HSE06 run on PdNa2Se2 [Cmc21] finished: calculated energy band gap = 1.5 eV
r2SCAN run on rock-salt TiN [Fm-3m], (100) surface finished: ΔE_ads of undissociated H2 at the r²SCAN level = -0.09 eV
r2SCAN run on Ru2WSi [P4/mmm] finished: modulus of rigidity = 159 GPa, modulus of elasticity = 407 GPa
the study of adsorption in HSE06+D4 (starting from r2SCAN's structures) run on Zr3SiO(130) surface [Cmcm] finished: HSE06-D4 Ead of H = -1.50 eV
r2SCAN run on InNi2O4 [Fd-3m] finished: mass density = 6.43 g/cm3, decomposition energy (negative if stable) = 63 meV per atom, cohesive energy per atom = 4.63 eV per atom, density of states at the Fermi level = 0.45 per eV per atom
r2SCAN+rVV10 run on Pa3Sb4 [I-43d] finished: magnetization M = 0.4 Bohr magnetons per atom
PBEsol run on Mo2Nb2C3 [C2/m], single titanium impurity atom finished: E_sol(Ti_Nb) = -1.84 eV, Nb-site substitutional solution enthalpy of Ti at solute saturation = -0.05 eV, change in supercell volume on replacing one niobium atom with titanium = -2.1 Å^3
r2SCAN run on Ga3Ni4Y2(130) surface [Cmce], spin-unpolarized finished: E_surf = 1.5 J m⁻²